Simulation summary

- BaSrNH (Cm), -1% biaxial strain in the (010) plane: r2SCAN meta-GGA mean atomic volume 20.9 Å³ per atom
- Li<sub>4</sub>Ag<sub>3</sub> (I4/mmm): r2SCAN meta-GGA mean atomic volume 15.7 Å³ per atom
- Nb<sub>7</sub>Cr (I4/mmm): HSEsol mean atomic volume 16.6 Å³ per atom
- W3ZrS7Te (P3m1), -0.8% biaxial strain in the (0001) plane: rev-vdW-DF2 mean atomic volume 19.5 Å³ per atom
- AsInPbCl<sub>6</sub> (P312): HSE06 hybrid DFT mean atomic volume 32.9 Å³ per atom
- Fe<sub>2</sub>CoNiB<sub>4</sub> (Amm2), -1% biaxial strain in the (010) plane: PET-OMat-S (machine-learned potential) mean atomic volume 7.8 Å³ per atom
- MgHg<sub>3</sub>S<sub>4</sub> (R3m), +3% biaxial strain in the (11-20) plane: r2SCAN meta-GGA mean atomic volume 26.0 Å³ per atom
- Al2Te3 (Imm2): r2SCAN meta-GGA mean atomic volume 32.7 Å³ per atom
- C3H12AlN (R3m): r2SCAN+D3(BJ) mean atomic volume 9.2 Å³ per atom
- Ge<sub>3</sub>Si<sub>6</sub>C (R3m): r2SCAN meta-GGA mean atomic volume 18.9 Å³ per atom
- CrTiSiC<sub>3</sub> (P3m1): PET-OMat-S (machine-learned potential) mean atomic volume 11.6 Å³ per atom
- Na<sub>2</sub>MgHgF<sub>6</sub> (R3), R3 order with 46% unlike pairs: DFT (PBEsol) mean atomic volume 13.6 Å³ per atom